Calculated properties

* RbIrTe₂ (space group No. 166): WC electron effective mass m* 0.21 m0
* RuCoNi(100) (space group No. 12), 15.7 Å thick layer: DFT (r2SCAN) work function Φ 4.5 eV
* B2 VRu: MS2 mean density of states in a window of roughly ±0.4 eV centred on E_F 1.479 states/eV per atom
* SrCdAsI (space group No. 166): PET-OMat-S+D3(BJ) (machine-learned potential) softest optical mode frequency at q = 0 (negative if unstable) 27.09 cm^-1
* ZrNb₂N(100) (space group No. 129), 8.2 Å thick layer: DFT (LDA) mean density of states in a window of roughly ±0.2 eV centred on E_F 0.880 states/eV per atom
* Cu9ZnGa2 (space group P4/mmm), neutral Cu vacancy (site 4 of 4), 48-atom cell: DFT (r2SCAN) mean density of states in a window of roughly ±0.4 eV centred on E_F 0.279 states/eV per atom
* Fe2Pt5Pd5 (space group C2/m): DFT (r2SCAN) mean density of states in a window of roughly ±0.4 eV centred on E_F 0.784 states/eV per atom, spin polarisation near the Fermi level -17.64 %, largest on-site spin moment 3.556 Bohr magnetons
* InBi (indium bismuthide) (space group No. 187), (112̄0) slab, 12.0 Å thick layer: hybrid DFT (HSE06) (remark: doubtful) work function Φ 3.8 eV
* Ta₃TiC₄(112̄0) (space group No. 166), 7.8 Å thick layer: hybrid DFT (HSE06) mean density of states in a window of roughly ±0.2 eV centred on E_F 0.245 states/eV per atom
* Sr₃Ca₅LuAs₆ (space group No. 12), two solute atoms far from each other: PET-OMat-S+D3(BJ) (machine-learned potential) energy of the pair relative to the two isolated defects 0.361 eV
* Nb₂V₃Ru (space group No. 65): DFT-PBEsol heat of formation -0.1 eV/atom
* CeCr₂CSi₂ (space group No. 123): hybrid DFT (HSE06) mean density of states in a window of roughly ±0.4 eV centred on E_F 0.542 states/eV per atom
* ScAlGe (space group I4/mmm), (001) surface, 13.7 Å film: hybrid DFT (HSE06) (remark: doubtful: it includes the strain energy of another functional's geometry) specific surface energy 0.9 J/m2
* Ag₈Ge(100) (space group No. 139), 8.6 Å thick layer: hybrid DFT (HSE06) mean density of states in a window of roughly ±0.2 eV centred on E_F 0.258 states/eV per atom
* BaCaRuAlO6 (space group F-43m): MACE-MPA-0 (machine-learned potential) (remark: not the ground state) atomic volume 12 Å3/atom
* 1T-cobalt diselenide: hybrid DFT (HSE06) theoretical band-gap energy 0.0 eV; vs lab value: CoSe2 (phase not stated): band gap 0 eV (a metal, no gap)
* La₄Zn₂In (space group No. 166): hybrid DFT (HSE06) theoretical band-gap energy 0.0 eV
* ordered Sc₀.₅Ga₀.₂₅Al₀.₂₅N(010) (space group No. 12), 6.1 Å thick layer: hybrid DFT (HSE06) theoretical direct gap E_g,dir 2.507 eV
* Pt₃Ni₅ (space group No. 123): DFT-PBEsol magnetic moment 0.5 μ_B/atom
* AuCuSi(110) (space group No. 216), 10.1 Å thick layer: r2SCAN+rVV10+SOC specific surface energy 1.2 J/m2
* HfZr₂NbN₄(112̄0) (space group No. 166), 6.4 Å thick layer: hybrid DFT (HSE06) work function Φ 3.0 eV
* ScZrZn₂ (space group No. 123), neutral scandium vacancy, 32-site supercell: DFT (r2SCAN) average displacement of first-nearest-neighbor atoms away from the defect site -0.074 Å, largest displacement of a host atom 0.081 Å
* HfCr₂Al₅ (space group No. 12), niobium atom occupying a hafnium lattice site, site fraction 1/4: hybrid DFT (HSE06) (remark: doubtful: the cells may be in different spin or electronic states, so their differences needn't come from the stated change) substitution energy E_sub -10.7 eV
* Ca₃Y₃As₂PS₃ (space group No. 8): TASK orientationally averaged effective hole mass (harmonic average) 0.493 m0
* Pd₅Te(110) (space group No. 12), 9.2 Å thick layer: r2SCAN+rVV10 mean density of states in a window of roughly ±0.2 eV centred on E_F 0.635 states/eV per atom
* Cs₂PdBi₂ (space group No. 15), barium atom occupying a cesium lattice site (18-fold site), site fraction 1/12: MACE-MPA-0 (machine-learned potential) (remark: doubtful) substitution energy E_sub -0.4 eV
* Ti₂V₂GaS₈(110) (space group No. 44), 9.7 Å thick layer: hybrid DFT (HSE06) magnetic moment 0.4 μ_B/atom
* WMoIrAg (space group Pmm2), (010) surface, 6.7 Å film: DFT (r2SCAN) specific surface energy 2.2 J/m2
* SrCa₂Te₃(001) (space group No. 71), 20.4 Å thick layer: vdW-DF3-opt2 ionization potential (IP) 4.6 eV
* In4AlPAs4 (space group I-4m2), Sn substituting for In (next to 2 As and 2 P), 1 in 12: PET-OMAD-S (machine-learned potential) substitution energy E_sub 0.4 eV
* Ta₄V₂C₃ (space group No. 156), neutral carbon vacancy (site 2 of 3), 36-atom cell, chemical potentials of the pure elements: DFT (r2SCAN) defect formation enthalpy ΔH_f 3.3 eV
* Ba₅Ag (space group No. 123): DFT-PBEsol heat of formation -0.1 eV/atom